{"formula": "trigonal InGa3Al4N8", "sg": "P3m1", "xc": "r2SCAN meta-GGA", "average electron effective mass [m₀]": 0.33}
{"formula": "tetragonal Ba5Sb2OTe", "sg": "P4/mmm", "case": "in the unit cell of Ba5Sb2OSe", "xc": "MVS", "average electron effective mass [m₀]": 0.28}
{"formula": "hexagonal CaHOBr", "sg": "P6_3mc", "xc": "GGA-PBEsol", "average electron effective mass [m₀]": 0.34}
{"formula": "CsGeO6Cl", "sg": "P312", "xc": "vdW-DF3-opt2", "average electron effective mass [m₀]": 0.69}
{"formula": "tetragonal CaNiO2", "sg": "P4/mmm", "xc": "r2SCAN meta-GGA", "average electron effective mass [m₀]": 1.05}
{"formula": "trigonal PbMgS2", "sg": "P3m1", "xc": "r2SCAN meta-GGA", "average electron effective mass [m₀]": 0.52}
{"formula": "quartz-type germanium dioxide", "case": "-0.75% uniaxial strain parallel to [1-100]", "xc": "HSE06 hybrid DFT", "average electron effective mass [m₀]": 0.42}
{"formula": "cubic YGaO3", "sg": "Pm-3m", "case": "in the unit cell of LaGaO3", "xc": "r2SCAN meta-GGA", "average electron effective mass [m₀]": 0.53}
{"formula": "tetragonal lead zinc tungstate", "sg": "I4/m", "xc": "WC", "average electron effective mass [m₀]": 1.33}
{"formula": "hexagonal ordered In0.25Al0.75Te", "sg": "P6_3mc", "xc": "rev-vdW-DF2", "average electron effective mass [m₀]": 0.33}
{"formula": "trigonal CsRbTeSe", "sg": "P3m1", "xc": "MS1", "average electron effective mass [m₀]": 0.37}
{"formula": "monoclinic ordered Mg0.25Hg0.75Se", "sg": "C2/m", "xc": "r2SCAN meta-GGA", "average electron effective mass [m₀]": 0.41}
{"formula": "hexagonal sodium aluminate", "sg": "P6_3/mmc", "xc": "HSE06 hybrid DFT", "average electron effective mass [m₀]": 0.43}
{"formula": "monoclinic TiSi2O6", "sg": "C2", "xc": "r2SCAN meta-GGA", "remark": "doubtful", "average electron effective mass [m₀]": 6.43}
{"formula": "orthorhombic MgScNO", "sg": "Pbcm", "case": "P = 3 GPa", "xc": "r2SCAN meta-GGA", "average electron effective mass [m₀]": 0.66}
{"formula": "Sr2ScAgO6", "sg": "Fm-3m", "xc": "vdW-DF", "remark": "doubtful", "average electron effective mass [m₀]": 0.43}
{"formula": "rhombohedral BaGa2PbO6", "sg": "R-3", "xc": "vdW-DF2", "average electron effective mass [m₀]": 0.33}
{"formula": "cubic Ag2HfSO6", "sg": "Fm-3m", "case": "P = 2.5 GPa", "xc": "GGA-PBEsol", "average electron effective mass [m₀]": 0.32}
{"formula": "monoclinic In2AlPAs2", "sg": "Pm", "xc": "r2SCAN meta-GGA", "average electron effective mass [m₀]": 0.07}
{"formula": "monoclinic InSbF6", "sg": "C2/m", "case": "-1.5% uniaxial strain parallel to [100]", "xc": "HSE06 hybrid DFT", "average electron effective mass [m₀]": 0.52}
{"formula": "α-silver gallium oxide", "case": "+0.8% uniaxial strain parallel to [0001]", "xc": "DFT-LDA", "average electron effective mass [m₀]": 0.35}
{"formula": "tetragonal digallium pentatelluride", "sg": "I4/m", "case": "uniaxial strain ∥ [100]: +3%, transverse dimensions constant", "xc": "r2SCAN meta-GGA", "average electron effective mass [m₀]": 0.21}
{"formula": "triclinic C26H26S2", "sg": "P-1", "xc": "r2SCAN+rVV10", "remark": "doubtful", "average electron effective mass [m₀]": 3.27}
{"formula": "BaAl2O4", "sg": "P6322", "case": "-1.2% biaxial strain in the (0001) plane", "xc": "HSE06 hybrid DFT", "average electron effective mass [m₀]": 0.45}